First-principles data

Q: What does DFT-HSE06 give for Al_N in TiN(111)/o-Hf0.5Zr0.5O2/TiN(111) (O excess of 5.6 nm⁻²) (at interface 1 in the electrode's terminating plane, bound to 6 Ti, defect density 6.3×10¹³ per cm²) (remark: one site in one model; the defect moves or rebonds away from this site; run without spin; only its sign was checked against measurements)?
A: The shift in electron barrier height (positive if the EWF increases) is 0.05 eV.

Task: estimate the DFT-r2SCAN result for Ti in place of Hf in the a-HfO2 stack between TiN(001) electrodes (2.1 Å from the terminating plane of the electrode at interface 1, local bonding 1 N + 5 O, density per area 8.6×10¹³ cm⁻²) (remark: one site in one model; only its sign was checked against measurements).
Answer: shift in electron barrier height (positive if the EWF increases) 0.14 eV

Task: estimate the DFT-PBEsol result for C_N in the TiN(001)/m-ZrO2(010)/TiN(001) stack with 5.5 excess O per nm² (at interface 1 in the electrode's terminating plane, bound to 5 Ti, defect density 9.2×10¹³ per cm²) (remark: one site in one model; only its sign was checked against measurements).
Answer: shift in electron barrier height (positive if the EWF increases) 0.05 eV

Task: estimate the LAK result for Si replacing Al in the Mo(110) / a-Al2O3 / Mo(110) stack with 6.2 O atoms per nm² in excess (2.9 Å from the electrode surface plane at interface 1, coordinated by 5 O, 8.9×10¹³ cm⁻²) (remark: one site in one model; includes another atom's leaving its site; includes a wider rearrangement of the stack; only its sign was checked against measurements).
Answer: shift in electron barrier height (positive if the EWF increases) -0.30 eV

Task: estimate the DFT-HSE06 result for H_O in the TaN(001)/a-HfO2/TaN(001) stack with 4.8 excess O per nm² (1.9 Å from the terminating plane of the electrode at interface 1, local bonding 2 Hf + 1 Ta, density per area 8.0×10¹³ cm⁻²) (remark: one site in one model; the defect moves or rebonds away from this site; only its sign was checked against measurements).
Answer: shift in electron barrier height (positive if the EWF increases) 0.08 eV

Task: estimate the DFT-r2SCAN result for an O vacancy in a stack of orthorhombic Hf0.5Zr0.5O2 between W(001) electrodes (o-Hf0.5Zr0.5O2, interface 1, distance to outer electrode plane 4.1 Å, first shell 1 Hf + 2 Zr, 7.5×10¹³/cm²) (remark: one site in one model; only its sign was checked against measurements).
Answer: shift in electron barrier height (positive if the EWF increases) -0.01 eV

Task: estimate the DFT-r2SCAN result for an O vacancy in a stack of amorphous SiO2 between TiN(001) electrodes with 1.7 more O per nm² (3.8 Å from the electrode's outer plane at interface 2, in the amorphous SiO2, at a site bonded to 2 Si, 8.6×10¹³ per cm²) (remark: one site in one model; only its sign was checked against measurements).
Answer: shift in electron barrier height (positive if the EWF increases) -0.09 eV

Q: What does DFT-HSE06 give for a C vacancy in a stack of amorphous HfO2 between Ti3AlC(001) electrodes (2.0 Å inside the electrode from interface 1, at a site bonded to 6 Ti, 7.2×10¹³ per cm²) (remark: one site in one model; run without spin; only its sign was checked against measurements)?
A: The shift in electron barrier height (positive if the EWF increases) is 0.02 eV.